First-principles data

MACE-MPA-0 (machine-learned potential) predicts that AlWTiHf2N5 (Imm2) (remark: without LO-TO splitting) has a highest zone-center phonon of 545 cm⁻¹.
PBEsol predicts that CdCuTiSe$_4$ (I$\bar{4}$) has a reflectance at 589 nm of 35.72 %, a refractive index at 589 nm of 3.600, an extinction coefficient at 589 nm of 1.115, a refractive index at 193 nm of 1.804 and an extinction coefficient at 193 nm of 1.585.
BLYP predicts that LaCrC2 (Amm2) (at 4 GPa) has a density of states within about 0.2 eV of the Fermi level of 0.371 states/eV per atom, a mean Fermi velocity of 2.480 10⁵ m/s, a spin polarisation near the Fermi level of 6.27 % and a largest spin moment on one atom of 1.386 μB.
MVS predicts that CrB-type MoB (-1.6% uniaxial strain along [010]) has a theoretical band gap of 0.00 eV. In the lab, unstrained MoB (β, Cmcm) shows a band gap of 0 eV (metallic, no gap).
PBEsol predicts that CaRhFeP$_2$ (I$\bar{4}$m2) has a density of states within about 0.2 eV of the Fermi level of 0.487 states/eV per atom, a shear modulus (Hill average) of 91.72 GPa, a Young's modulus (Hill average) of 223.6 GPa, an elastic constant C11 of 281.4 GPa, an elastic constant C12 of 108.4 GPa and an elastic constant C13 of 73.76 GPa.
HSE06+D3 predicts that ZrTiSe$_2$S$_2$ (P2/m) has a volume of 22.8 Å³ per atom.
GLLB-SC predicts that ZnAl$_2$O$_4$ spinel has a theoretical band gap of 6.73 eV.
PBEsol gives HfSc$_2$PdCu$_2$Zn$_3$ (Amm2) (-0.75% biaxial strain in the (001) plane) a volume of 15.8 Å³ per atom.
r2SCAN gives MgSc3C (Cmmm) a formation energy of -0.42 eV per atom.
r2SCAN gives CaV$_2$O$_6$ (C2/m) (-1.2% biaxial strain in the (001) plane) a theoretical band gap of 3.16 eV.
PBEsol predicts that Ag$_2$HgPbS$_2$Te$_2$ (Aem2) has a formation energy of -0.06 eV per atom.
rVV10 predicts that C6H4Br2O2S (Pc) has a shear modulus (Hill average) of 6.49 GPa, a Young's modulus (Hill average) of 16.88 GPa and a Poisson's ratio (Hill average) of 0.301.